Simulation summary

We ran HSE03 on Cs2PbSnIBr5 (Pmmm) (remark: doubtful: it includes the strain energy of another functional's geometry) and found that its energy of mixing from Cs2PbSnBr6 and Cs2PbSnI6 in the P4/mmm structure is 11.65 meV/atom.